First-principles data

PBEsol on r²SCAN geometries run on AlAs (No. 216), silicon on an arsenic site at an antiphase domain boundary lying on (110), after sliding sideways from the ideal structure, charge -1 (remark: not checked against measurements; the reference site may not be converged) finished: E_seg at the site nearest the fault plane, negative for binding = -0.522 eV
rev-vdW-DF2 run on cyclo[CH(Si)CHCHCHCH] adsorbed on Ru/Si-terminated CsCl-type RuSi(110) (remark: some starts fell apart, so it may be short-lived) finished: shortest adsorbate-to-substrate Si–Ru bond distance = 2.39 Å, nearest-neighbour distance from adsorbate Si to surface Si = 2.46 Å, shortest adsorbate-to-substrate C–Ru bond distance = 2.28 Å, d(Si–C) in the adsorbate = 1.97 Å, longest carbon-carbon bond length in the adsorbate = 1.52 Å